monoclinic Ba3CaPb2O8 in Pm, #6 was studied in r2SCAN, where its cell volume per atom equals 17 Å^3/atom. Within r2SCAN, orthorhombic Tm2Ni2In in Cmmm, #65 is found to have a cell volume per atom of 19 Å^3/atom. monoclinic K2Ir3O8 in C2/m, #12 was studied in r2SCAN, where its cell volume per atom equals 15 Å^3/atom. As2Te2S in P21/c was studied in r2SCAN+rVV10, where its cell volume per atom equals 29 Å^3/atom.